First-principles data

According to PBEsol, for the best-conducting or the mean polarisation, Se2TaTl (space group #194) (wavelength: 633, thickness: 200) (remark: above a zero of ε1 at 1.38 eV that is too damped to count) has a first plasmon energy E_p (best-conducting or mean polarisation) of 18.60 eV.